DFT results

Within PET-OMAD-S (machine-learned potential), In2GaAlAs4 (space group P3m1) (on the lattice of In2GaAlP4) is found to have a shear modulus (Hill average) of 22.19 GPa, a Young's modulus (Hill average) of 61.84 GPa, an elastic constant C11 of 122.6 GPa, an elastic constant C12 of 90.87 GPa, an elastic constant C13 of 68.58 GPa and an elastic constant C33 of 169.1 GPa.

TaRu3O8 (space group C2/m) (at 5 GPa) was studied in PBEsol, where its volume equals 10.5 Å³/atom.

HfRb4S4 (space group I-42m) (at 1 GPa) was studied in LDA, where its volume equals 35.1 Å³/atom.

Within SevenNet-l3i5 (machine-learned potential), ZrPd2Cu (space group I4/mmm) (-4.5% biaxial strain in the (110) plane) is found to have a volume of 15.6 Å³/atom.